| Formula | Symmetry | Theory | Computed band-gap energy [eV] |
|---|---|---|---|
| tetragonal CoNi2Cu | I4/mmm, No. 139 | GGA-PBEsol | 0.00 |
| orthorhombic BaMgLaBiO5 | Imm2, No. 44 | TPSS | 2.54 |